compound & space group & functional & volume [Å³ per atom] \\
\hline
MoTaWNb2 & No. 38 & PET-OMat-S (machine-learned potential) & 17 \\
TiCoSi & Pnma & PBE & 13 \\